formula, space group, functional, conduction-band density of states effective mass [m_0], DOS effective mass md* for holes [m_0], closest approach in energy of the next band to the lowest conduction band in the vicinity of the CBM [eV], smallest principal value of the conduction-band effective mass tensor [m_0], heaviest principal electron mass [m_0], energy separation between the CBM and the opposite-spin conduction band edge [eV]
Zn3Be10S13, P63, r²SCAN, 2.19, 1.73, 0.06, 0.71, 0.79, 0.00